Computed values

At the GGA-PBEsol level, Zn$_2$HgSTe$_2$ in P3m1, trigonal shows a compression modulus of 51 GPa.